First-principles data

| crystal | symmetry | theory | me* [m_0] |
|---|---|---|---|
| PbHgSSe | Pmm2 | GLLB-SC | 0.28 |